## rhombohedral Ag2PtCl6 (#148)
r²SCAN+rVV10 results
theoretical band gap: 1.7 eV